Computed values

Calculations on Mg6PdSb (Amm2) with DFT-LDA (remark: doubtful: it includes the strain energy of another functional's geometry) yield a formation energy from the elements of -0.20 eV atom⁻¹.

Calculations on La4P2S3 (P-6m2) with GGA-PBEsol yield a formation energy from the elements of -1.65 eV atom⁻¹.